Computed values

Au4In4Sn3Sb in P1 / r2SCAN meta-GGA / density of electronic states g(E) within roughly 0.4 eV on either side of the Fermi level: 0.368 states/eV per atom
MgCdSe2 in P3m1, P substituting for Se (site 5 of 6), 1 in 24 / r²SCAN+rVV10 / calculated maximum bandgap in the neighbourhood of the Fermi energy: 1.124 eV / calculated HOMO-LUMO energy gap ΔE_HL: 0.278 eV
Sc6Al2CO in Fm-3m, point defect V(Sc)^0, 30 atoms per supercell / DFT (PBEsol) / density of electronic states g(E) within roughly 0.4 eV on either side of the Fermi level: 0.462 states/eV per atom
Mg3ZnO4 in Imm2, point defect Cd(Zn), site fraction 1/4 / Hartree-Fock / calculated maximum bandgap in the neighbourhood of the Fermi energy: 12.05 eV / calculated HOMO-LUMO energy gap ΔE_HL: 12.05 eV
VHfNbC3 in P3m1 / HSE12s / density of electronic states g(E) within roughly 0.2 eV on either side of the Fermi level: 0.218 states/eV per atom
Sr7Pd2Ag2 in Imm2, point defect V(Ag)^0 (8-fold site), 33 atoms per supercell / DFT (PBEsol) / density of electronic states g(E) within roughly 0.4 eV on either side of the Fermi level: 0.612 states/eV per atom
TaMo4CN4 in P3m1, point defect Cr(Mo) (site 1 of 4), 25% Cr doping / DFT (PBEsol) / density of electronic states g(E) within roughly 0.4 eV on either side of the Fermi level: 0.503 states/eV per atom
alpha-LiAlO2 in R-3m / AK13 / ε_∞ (isotropic average): 2.799 / long-wavelength refractive index n_∞ averaged over polarisation directions: 1.673 / n_e − n_o: -0.063; vs experiment: LiAlO2 (orthorhombic, Pna21): refractive index = 1.604 (at 589 nm, least principal value)
AgZn2AlSe4 in I-42m, (100) surface, 5.8 Å film / HSE06 hybrid DFT / electron affinity χ: 4.03 eV
Ti4Co16Cu3Ni in P-43m / DFT (PBEsol) / calculated bandgap energy: 0.00 eV
CuMoO4 in Cmcm, (110) surface, 9.6 Å film / DFT (PBEsol) / net magnetic moment μ: 0.15 Bohr magnetons per atom
Sc4InAl2N7 in Cm, point defect V(Sc)^0 (site 4 of 4), 42-atom supercell, referenced to the pure elements / OFR2 (remark: doubtful: it includes the strain energy of another functional's geometry) / ΔE_f: 8.71 eV
La3Al3Si in Imm2, (010) surface, 6.6 Å film / r2SCAN meta-GGA / density of electronic states g(E) within roughly 0.2 eV on either side of the Fermi level: 0.848 states/eV per atom
LiSn7Se8 in Fmmm, close pair / DFT-LDA / calculated HOMO-LUMO energy gap ΔE_HL: 0.000 eV
InGa2AlSe6 in C2/c, (001) surface, 6.5 Å film / DFT-LDA / ionization potential (IP): 6.03 eV
LaNiO6I in P312 / HSE06 hybrid DFT / V/N: 13.4 Å^3/atom